Calculated properties

Within r2SCAN+rVV10, C22H28CoN2O10 [P-1] is found to have a quadrupole coupling size (Co) of 123 MHz and a highest NQR line (Co) of 25.9 MHz.

Within HSE06 hybrid DFT, Rb2MgHF3 [Immm] is found to have a theoretical band gap of 6.04 eV.